DFT results

uranium cobalt carbide (UCoC₂) [P4/nmm] was studied in DFT-r2SCAN, where its modulus of rigidity (G) equals 143 GPa and its modulus of elasticity equals 356 GPa.

Within DFT-HSE06, KNaB₂Te₂O₁₀ [C2] is found to have a theoretical minimum direct energy gap of 3.40 eV.

Cd3SiO5 [P42/mcm] was studied in DFT-r2SCAN (remark: no self-trapped carrier was found), where its stabilization energy due to electron self-trapping equals 0.00 eV.

Within DFT-HSE06, a neutral O vacancy in AcGaO3 [R-3c] (O-rich) is found to have a defect formation energy of 5.50 eV.